monoclinic Na1 O2 Rb1 Zn1 in C2/c was studied in mBEEF, where its calculated energy gap equals 2.59 eV.